interstitial Ti atom close to the interface between SiO₂ and Si(001) (model no. 2), 1.0 Å into the Si from interface 1, bonded to 3 O + 1 Si at charge +2, bonded to 3 O + 1 Si at charge -1
functional: HISS
remark: one site in one model; one charge is only metastable
thermodynamic charge-state transition energy (+1/0) from the top of the silicon valence band: 1.53 eV